Calculated properties

r²SCAN run on RhIr2Al3 (P4/mmm), on the lattice of RhNi2Al3 finished: ρ × λ parallel to the c axis = 25.41 10⁻¹⁶ Ω m²
WC run on MgZrAuPd (F-43m) finished: E_form = -0.68 eV per atom
r²SCAN+D4 run on rhombohedral Br2La (R3m), (0001) biaxial strain, ε = +1.2% (remark: doubtful: the average over energy may be far from the value at the Fermi level itself, and can even change the other way) finished: average DOS within approximately ±0.2 eV of the Fermi level = 1.504 states/eV per atom
GGA-PBEsol run on RbLiSe (P4/nmm) finished: K_0 = 24 GPa
GGA-PBEsol run on monoclinic ordered Ba0.5Sr1.5Ag2Se3 (Cm) finished: volume per atom = 25.4 Å³/atom
PET-OMat-S (machine-learned potential) run on monoclinic ordered Sn0.5Ge0.5Se2 (C2), uniaxially strained by -3% along [100] (remark: without LO-TO splitting) finished: ω_max(Γ) = 270 cm-1
r²SCAN run on tetragonal AlInMgTe4 (I-4) finished: directionally averaged hole effective mass (harmonic mean) = 0.433 m₀
GGA-PBEsol run on orthorhombic IrPtSi2 (Pmn21) finished: average DOS within approximately ±0.2 eV of the Fermi level = 0.132 states/eV per atom, shear modulus (VRH average) = 105.3 GPa, modulus of elasticity (Hill average) = 272.9 GPa, ν_H = 0.295, isotropic aggregate V_P = 5.337 km/s, polycrystalline shear wave velocity = 2.875 km/s
r²SCAN run on cubic Pd (Fm-3m), uniaxially strained by +2.4% along [110] finished: bulk resistivity at room temperature = 9.7 micro-ohm cm; vs experimental value: unstrained Pd (fcc, Fm-3m): resistivity = 10.8 μΩ cm (273 K)
r²SCAN run on ThCr2Si2-type As2BaRh2 finished: ρ × λ parallel to the c axis = 16.83 10⁻¹⁶ Ω m²
r²SCAN run on monoclinic Ba2N2Te (C2/m) (remark: without LO-TO splitting) finished: ω_max(Γ) = 1585 cm-1
DD-r²SCANH run on cubic ordered Cd0.75Zn0.25Se (P-43m), P = 10 GPa finished: computed min. direct gap = 2.428 eV
LDA run on trigonal Ag3RbSeTe (P3m1) finished: volume per atom = 29.7 Å³/atom
r²SCAN run on cubic FeMnNbSn (F-43m) finished: computed min. direct gap = 0.637 eV
r²SCAN run on hexagonal CuSb (P63/mmc) finished: average DOS within approximately ±0.2 eV of the Fermi level = 0.417 states/eV per atom, mean Fermi velocity ⟨v_F⟩ = 8.030 10⁵ m/s, direction-averaged Drude plasma frequency = 7.710 eV, unscreened plasma energy in the basal plane = 7.560 eV, c-axis unscreened plasma energy = 8.001 eV, ρ_0λ averaged over transport directions = 8.548 10⁻¹⁶ Ω m²
GW (G0W0 from HSE06) run on triclinic Au2BaSeSiTe3 (P1), uniaxially strained by +1.6% along [100] finished: computed band gap E_g = 1.71 eV
GGA-PBEsol run on cubic OY4 (Pm-3m) (remark: without LO-TO splitting) finished: ω_max(Γ) = 276 cm-1
LDA run on CaFe2Al3 (P4/mmm), +3.38% shear strain between [110] and [001] finished: magnetic moment per atom = 0.42 μB per atom
GGA-PBEsol run on RhPtCuAl (Pmmm) finished: volume per atom = 13.2 Å³/atom
PET-MAD-S 1.6+D3(BJ) (machine-learned potential) run on tetragonal BeGe2N4Zn (I-4) finished: K_0 = 194 GPa
r²SCAN run on monoclinic ordered BeSiP1.5Sb0.5 (C2) finished: directionally averaged hole effective mass (harmonic mean) = 0.293 m₀
HSE06 run on cubic O2Zn, (001) biaxial strain, ε = -3% finished: computed min. direct gap = 4.541 eV
vdW-DF run on Mg2InHf3Ir6 (Immm) finished: computed band gap E_g = 0.00 eV
LDA run on Cu3TaTe4 (P-43m) (remark: doubtful: it includes the strain energy of another functional's geometry) finished: E_form = -0.15 eV per atom